Simulation summary

Calculations on an O atom (bonded to 2 In and 1 Ga; 3.18 Å from the defect) at an O vacancy with one H 3.5 Å away (charge -1; as H on metal; the missing O was bonded to 3 In and 1 Zn; the metals nearest to the vacant site are In at 1.9 Å, In at 2.2 Å, In at 2.2 Å, In at 2.4 Å and Zn at 2.9 Å) in amorphous In-Ga-Zn oxide (In:Ga:Zn = 4:2:3) with HSE06 on r2SCAN geometries (remark: such values missed their lab check; a learned potential made the glass; it may ionize in a larger cell; metals trap two of the electrons, and in HSE06 such forms are almost never as stable as charge +1) yield an oxygen-17 quadrupolar coupling C_Q of 4.30 MHz.